With DFT (LDA), we obtain for In3BP2As2 (space group Cmm2) (remark: doubtful: the gap is so narrow that the bands may be inverted) a hole effective mass mh* harmonically averaged over directions of 0.395 m_0.

With r2SCAN+D3(BJ)-ATM, we obtain for C4H11NO2S (space group Pmn2_1) (applied [100]–[001] shear of +2.25%) a hole effective mass mh* harmonically averaged over directions of 1.509 m_0, an elastic strain energy of 0.190 meV per atom and a shear stress τ of 0.321 GPa.

With rVV10, we obtain for C3Se8 (space group P-1) (at 1 GPa) a hole effective mass mh* harmonically averaged over directions of 0.905 m_0.

Calculations on a sheet of ScSbSe3 with DFT-PBEsol yield a hole effective mass mh* harmonically averaged over directions of 0.374 m_0.

With GLLB-SC, we obtain for SrMoS4 (space group I4_1/amd) ((001) biaxial strain, ε = +4.5%) a hole effective mass mh* harmonically averaged over directions of 2.320 m_0.

With mBEEF, we obtain for Pd2TeSeO6 (space group Cm) a hole effective mass mh* harmonically averaged over directions of 2.343 m_0.

With AM05, we obtain for Na2LiAg3C6 (space group R32) a hole effective mass mh* harmonically averaged over directions of 1.702 m_0.

With PBEsol+D3(BJ), we obtain for sulphur dioxide (SO2) (space group Aea2) (at 1.5 GPa) a hole effective mass mh* harmonically averaged over directions of 1.726 m_0.

With r2SCAN+D3(BJ), we obtain for C18H4F4N4S4 (space group P-1) a hole effective mass mh* harmonically averaged over directions of 2.936 m_0.

Calculations on IrAsTe (space group Pca2_1) (-1.5% strain applied along the [010] axis) with TASK yield a hole effective mass mh* harmonically averaged over directions of 0.319 m_0 and a median energy of optical transitions of 4.255 eV.

Calculations on MgTl2CdF6 (space group P4/mmm) (at 6 GPa) with DFT (LDA) (remark: doubtful) yield a hole effective mass mh* harmonically averaged over directions of 0.848 m_0.

Calculations on C6H4S4 (space group P2_1/c) (at 4.5 GPa) with rVV10 yield a hole effective mass mh* harmonically averaged over directions of 1.508 m_0.

With DFT-r2SCAN, we obtain for K2NiF4-type rubidium tetrafluorozincate (space group I4/mmm) a hole effective mass mh* harmonically averaged over directions of 1.271 m_0.

With DFT-PBEsol, we obtain for AgHBr2 (space group I4/mcm) a hole effective mass mh* harmonically averaged over directions of 1.284 m_0.

With vdW-DF-C09, we obtain for Ga2Al2B3N7 (space group Imm2) a hole effective mass mh* harmonically averaged over directions of 0.827 m_0.

Calculations on Cs2Ag2HfSe4 (space group C222) with DFT (LDA) yield a hole effective mass mh* harmonically averaged over directions of 0.764 m_0.

Calculations on Mg2MoO5 (space group Cmcm) (at 5 GPa) with GLLB-SC yield a hole effective mass mh* harmonically averaged over directions of 1.792 m_0.

Calculations on Ga5Al3Te3Se5 (space group P3m1) (at 1 GPa) with MVS yield a hole effective mass mh* harmonically averaged over directions of 0.393 m_0.

Calculations on Ag4CuCl5 (space group R3m) with DFT-r2SCAN yield a hole effective mass mh* harmonically averaged over directions of 1.542 m_0.

Calculations on InS (space group Pnnm) (+1.5% shear strain between [010] and [001]) with DFT-r2SCAN yield a hole effective mass mh* harmonically averaged over directions of 0.555 m_0, an elastic strain energy of 0.319 meV per atom and a shear stress τ of 0.275 GPa.

With SCAN, we obtain for Sr6TeS4Se (space group C2/m) (at 2 GPa) a hole effective mass mh* harmonically averaged over directions of 0.523 m_0.

With mBJ, we obtain for anti-La2O3-type magnesium nitride ((11-20) biaxial strain, ε = +3%) a hole effective mass mh* harmonically averaged over directions of 0.591 m_0.

With DFT-PBEsol, we obtain for Rb2MoOCl5 (space group I4mm) ((110) in-plane biaxial strain of +2%, no out-of-plane cell relaxation) (remark: doubtful) a hole effective mass mh* harmonically averaged over directions of 2.237 m_0.

Calculations on lithium trisilicate (Li2Si3O7) (space group Pbcm) (-1.6% strain applied along the [100] axis) with DFT-PBEsol (remark: doubtful) yield a hole effective mass mh* harmonically averaged over directions of 4.810 m_0.

Calculations on CdScPS (space group R3m) with SCAN yield a hole effective mass mh* harmonically averaged over directions of 1.791 m_0.

Calculations on C13H10N4Te5 (space group C2) ((010) biaxial strain, ε = -1.5%) with r2SCAN+D4+SOC yield a hole effective mass mh* harmonically averaged over directions of 1.412 m_0.

With HSE06+D3(BJ), we obtain for C10H8N2O2Se (space group P-1) (remark: doubtful) a hole effective mass mh* harmonically averaged over directions of 1.706 m_0.

With DFT-PBEsol, we obtain for Cd3Zn2Se2Te3 (space group R3m) (applied [1-100]–[0001] shear of +2.25%) a hole effective mass mh* harmonically averaged over directions of 0.170 m_0, an elastic strain energy of 0.704 meV per atom and a shear stress τ of 0.341 GPa.

Calculations on Rb2CaPbBr6 (space group Fm-3m) (fixed Cs2CaPbBr6 cell) with DFT-r2SCAN yield a hole effective mass mh* harmonically averaged over directions of 1.176 m_0.

With DFT-r2SCAN, we obtain for ScIn3AlN5 (space group Imm2) a hole effective mass mh* harmonically averaged over directions of 0.733 m_0, a Voigt–Reuss–Hill shear modulus of 59.39 GPa, an isotropic Young's modulus in the Voigt–Reuss–Hill (VRH) scheme of 157.8 GPa, a Hill-averaged Poisson ratio of 0.328 and a longitudinal sound speed in the polycrystalline material of 6.393 km/s.

With DFT (LDA), we obtain for KAuS2 (space group Cmcm) a hole effective mass mh* harmonically averaged over directions of 1.200 m_0.

Calculations on C38H40Cl6N6O2S2 (space group P-1) (at 2 GPa) with mBEEF yield a hole effective mass mh* harmonically averaged over directions of 0.870 m_0.